{"formula": "berlinite-type BPO4", "case": "mobile holes (h⁺)", "xc": "HSE06 + SOC", "Seebeck coefficient at 900 K (doping 1e+18 per cm³) [μV/K]": 872, "Seebeck coefficient at 900 K (doping 1e+19 per cm³) [μV/K]": 674, "Seebeck coefficient at 900 K (doping 1e+20 per cm³) [μV/K]": 476, "Seebeck coefficient at 900 K (doping 1e+21 per cm³) [μV/K]": 278}
{"formula": "SnCa5S6", "sg": "C2/m", "case": "mobile holes (h⁺)", "xc": "HSE06 + SOC", "Seebeck coefficient at 900 K (doping 1e+18 per cm³) [μV/K]": 759, "Seebeck coefficient at 900 K (doping 1e+19 per cm³) [μV/K]": 561, "Seebeck coefficient at 900 K (doping 1e+20 per cm³) [μV/K]": 362, "Seebeck coefficient at 900 K (doping 1e+21 per cm³) [μV/K]": 158}
{"formula": "InAgTeS4", "sg": "Imma", "case": "conduction electrons", "xc": "HSE06 + SOC", "Seebeck coefficient at 900 K (doping 1e+18 per cm³) [μV/K]": -552, "Seebeck coefficient at 900 K (doping 1e+19 per cm³) [μV/K]": -367, "Seebeck coefficient at 900 K (doping 1e+20 per cm³) [μV/K]": -184, "Seebeck coefficient at 900 K (doping 1e+21 per cm³) [μV/K]": -55}
{"formula": "tetragonal VSmO4", "sg": "I41/amd", "case": "mobile holes (h⁺)", "xc": "HSE06", "Seebeck coefficient at 900 K (doping 1e+18 per cm³) [μV/K]": 885, "Seebeck coefficient at 900 K (doping 1e+19 per cm³) [μV/K]": 686, "Seebeck coefficient at 900 K (doping 1e+20 per cm³) [μV/K]": 488, "Seebeck coefficient at 900 K (doping 1e+21 per cm³) [μV/K]": 290}
{"formula": "Be3SrO4", "sg": "P-62c", "case": "mobile holes (h⁺)", "xc": "HSE06 + SOC", "Seebeck coefficient at 900 K (doping 1e+18 per cm³) [μV/K]": 818, "Seebeck coefficient at 900 K (doping 1e+19 per cm³) [μV/K]": 620, "Seebeck coefficient at 900 K (doping 1e+20 per cm³) [μV/K]": 422, "Seebeck coefficient at 900 K (doping 1e+21 per cm³) [μV/K]": 230}
{"formula": "ScBaF5", "sg": "C2/c", "case": "conduction electrons", "xc": "r2SCAN + SOC", "remark": "The electrons are so heavy that they may hop rather than move in bands, which the calculation assumes", "Seebeck coefficient at 900 K (doping 1e+18 per cm³) [μV/K]": -852, "Seebeck coefficient at 900 K (doping 1e+19 per cm³) [μV/K]": -654, "Seebeck coefficient at 900 K (doping 1e+20 per cm³) [μV/K]": -455, "Seebeck coefficient at 900 K (doping 1e+21 per cm³) [μV/K]": -254}
{"formula": "Ba2HfSe4", "sg": "I4/mmm", "case": "holes", "xc": "r2SCAN + SOC", "remark": "The undoped crystal's own electrons and holes change the coefficient by 10 μV/K or more up to 10¹⁸ per cm³ at 600 K and up to 10¹⁹ at 900 K, and the second set's often at heavier doping and lower temperature too. Those values, of which some even have their sign reversed, hang on the gap, and on giving electrons and holes the same relaxation time. r2SCAN usually makes a gap too narrow. HSE06 gives these bands a gap of 1.12 eV", "Seebeck coefficient at 900 K (doping 1e+18 per cm³) [μV/K]": -183, "Seebeck coefficient at 900 K (doping 1e+19 per cm³) [μV/K]": 463, "Seebeck coefficient at 900 K (doping 1e+20 per cm³) [μV/K]": 361, "Seebeck coefficient at 900 K (doping 1e+21 per cm³) [μV/K]": 174}
{"formula": "SnBaS2", "sg": "P21/c", "case": "mobile holes (h⁺)", "xc": "HSE06 + SOC", "Seebeck coefficient at 900 K (doping 1e+18 per cm³) [μV/K]": 657, "Seebeck coefficient at 900 K (doping 1e+19 per cm³) [μV/K]": 459, "Seebeck coefficient at 900 K (doping 1e+20 per cm³) [μV/K]": 269, "Seebeck coefficient at 900 K (doping 1e+21 per cm³) [μV/K]": 107}
{"formula": "BaGa4O7", "sg": "C2/c", "case": "electrons", "xc": "HSE06 + SOC", "Seebeck coefficient at 900 K (doping 1e+18 per cm³) [μV/K]": -513, "Seebeck coefficient at 900 K (doping 1e+19 per cm³) [μV/K]": -317, "Seebeck coefficient at 900 K (doping 1e+20 per cm³) [μV/K]": -139}
{"formula": "lisiguangite (PtCuBiS3)", "case": "conduction electrons", "xc": "HSE06 + SOC", "Seebeck coefficient at 900 K (doping 1e+18 per cm³) [μV/K]": -404, "Seebeck coefficient at 900 K (doping 1e+19 per cm³) [μV/K]": -452, "Seebeck coefficient at 900 K (doping 1e+20 per cm³) [μV/K]": -268, "Seebeck coefficient at 900 K (doping 1e+21 per cm³) [μV/K]": -115}
{"formula": "UN2", "sg": "Fm-3m", "case": "conduction electrons", "xc": "HSE06 + SOC", "Seebeck coefficient at 900 K (doping 1e+18 per cm³) [μV/K]": -689, "Seebeck coefficient at 900 K (doping 1e+19 per cm³) [μV/K]": -640, "Seebeck coefficient at 900 K (doping 1e+20 per cm³) [μV/K]": -444, "Seebeck coefficient at 900 K (doping 1e+21 per cm³) [μV/K]": -254}
{"formula": "aluminate sodalite WAl6Sr4O16", "sg": "I-43m", "case": "mobile holes (h⁺)", "xc": "HSE06 + SOC", "Seebeck coefficient at 900 K (doping 1e+18 per cm³) [μV/K]": 718, "Seebeck coefficient at 900 K (doping 1e+19 per cm³) [μV/K]": 520, "Seebeck coefficient at 900 K (doping 1e+20 per cm³) [μV/K]": 323, "Seebeck coefficient at 900 K (doping 1e+21 per cm³) [μV/K]": 139}
{"formula": "Cd2GeSiP4", "sg": "I-4", "case": "electrons", "xc": "HSE06 + SOC", "Seebeck coefficient at 900 K (doping 1e+18 per cm³) [μV/K]": -670, "Seebeck coefficient at 900 K (doping 1e+19 per cm³) [μV/K]": -472, "Seebeck coefficient at 900 K (doping 1e+20 per cm³) [μV/K]": -280, "Seebeck coefficient at 900 K (doping 1e+21 per cm³) [μV/K]": -117}
{"formula": "UB2O6", "sg": "C2/c", "case": "electrons", "xc": "r2SCAN + SOC", "remark": "The electrons are so heavy that they may hop rather than move in bands, which the calculation assumes", "Seebeck coefficient at 900 K (doping 1e+18 per cm³) [μV/K]": -939, "Seebeck coefficient at 900 K (doping 1e+19 per cm³) [μV/K]": -741, "Seebeck coefficient at 900 K (doping 1e+20 per cm³) [μV/K]": -542, "Seebeck coefficient at 900 K (doping 1e+21 per cm³) [μV/K]": -342}
{"formula": "Y3LaO6", "sg": "C2", "case": "mobile holes (h⁺)", "xc": "HSE06 + SOC", "remark": "The holes are so heavy that they may hop rather than move in bands, which the calculation assumes", "Seebeck coefficient at 900 K (doping 1e+18 per cm³) [μV/K]": 808, "Seebeck coefficient at 900 K (doping 1e+19 per cm³) [μV/K]": 610, "Seebeck coefficient at 900 K (doping 1e+20 per cm³) [μV/K]": 412, "Seebeck coefficient at 900 K (doping 1e+21 per cm³) [μV/K]": 216}
{"formula": "SrZrAs2O8", "sg": "C2/m", "case": "conduction electrons", "xc": "HSE06 + SOC", "Seebeck coefficient at 900 K (doping 1e+18 per cm³) [μV/K]": -665, "Seebeck coefficient at 900 K (doping 1e+19 per cm³) [μV/K]": -467, "Seebeck coefficient at 900 K (doping 1e+20 per cm³) [μV/K]": -270, "Seebeck coefficient at 900 K (doping 1e+21 per cm³) [μV/K]": -89}
{"formula": "ScZn2SbO6", "sg": "R3", "case": "conduction electrons", "xc": "HSE06 + SOC", "Seebeck coefficient at 900 K (doping 1e+18 per cm³) [μV/K]": -500, "Seebeck coefficient at 900 K (doping 1e+19 per cm³) [μV/K]": -305, "Seebeck coefficient at 900 K (doping 1e+20 per cm³) [μV/K]": -130}
{"formula": "PdCaSeO6", "sg": "P312", "case": "mobile holes (h⁺)", "xc": "HSE06 + SOC", "Seebeck coefficient at 900 K (doping 1e+18 per cm³) [μV/K]": 836, "Seebeck coefficient at 900 K (doping 1e+19 per cm³) [μV/K]": 638, "Seebeck coefficient at 900 K (doping 1e+20 per cm³) [μV/K]": 440, "Seebeck coefficient at 900 K (doping 1e+21 per cm³) [μV/K]": 247}
{"formula": "Cu2CdSiTeS3", "sg": "Cm", "case": "electrons", "xc": "r2SCAN + SOC", "Seebeck coefficient at 900 K (doping 1e+18 per cm³) [μV/K]": -461, "Seebeck coefficient at 900 K (doping 1e+19 per cm³) [μV/K]": -279, "Seebeck coefficient at 900 K (doping 1e+20 per cm³) [μV/K]": -142}
{"formula": "Zn2SiO4-II", "case": "conduction electrons", "xc": "r2SCAN + SOC", "Seebeck coefficient at 900 K (doping 1e+18 per cm³) [μV/K]": -505, "Seebeck coefficient at 900 K (doping 1e+19 per cm³) [μV/K]": -309, "Seebeck coefficient at 900 K (doping 1e+20 per cm³) [μV/K]": -133}
{"formula": "AlHg2AgSe4", "sg": "I-42m", "case": "mobile holes (h⁺)", "xc": "HSE06 + SOC", "Seebeck coefficient at 900 K (doping 1e+18 per cm³) [μV/K]": 580, "Seebeck coefficient at 900 K (doping 1e+19 per cm³) [μV/K]": 546, "Seebeck coefficient at 900 K (doping 1e+20 per cm³) [μV/K]": 352, "Seebeck coefficient at 900 K (doping 1e+21 per cm³) [μV/K]": 171}
{"formula": "Ruddlesden-Popper Sr2HfO4", "sg": "I4/mmm", "case": "electrons", "xc": "r2SCAN + SOC", "Seebeck coefficient at 900 K (doping 1e+18 per cm³) [μV/K]": -621, "Seebeck coefficient at 900 K (doping 1e+19 per cm³) [μV/K]": -423, "Seebeck coefficient at 900 K (doping 1e+20 per cm³) [μV/K]": -226, "Seebeck coefficient at 900 K (doping 1e+21 per cm³) [μV/K]": -66}
{"formula": "rhombohedral Bi", "sg": "R-3m", "case": "conduction electrons", "xc": "r2SCAN + SOC", "remark": "The undoped crystal's own electrons and holes change the coefficient by 10 μV/K or more up to 10¹⁹ per cm³ at 300 K, up to 10¹⁹ at 600 K and up to 10²⁰ at 900 K, and the second set's often at heavier doping and lower temperature too. Those values hang on the overlap, and on giving electrons and holes the same relaxation time. r2SCAN can close a real gap. HSE06 gives these bands no gap", "Seebeck coefficient at 900 K (doping 1e+18 per cm³) [μV/K]": -13, "Seebeck coefficient at 900 K (doping 1e+19 per cm³) [μV/K]": -24, "Seebeck coefficient at 900 K (doping 1e+20 per cm³) [μV/K]": -96, "Seebeck coefficient at 900 K (doping 1e+21 per cm³) [μV/K]": -133}
{"formula": "ZnCaOS", "sg": "P63mc", "case": "conduction electrons", "xc": "HSE06 + SOC", "Seebeck coefficient at 900 K (doping 1e+18 per cm³) [μV/K]": -477, "Seebeck coefficient at 900 K (doping 1e+19 per cm³) [μV/K]": -282, "Seebeck coefficient at 900 K (doping 1e+20 per cm³) [μV/K]": -117}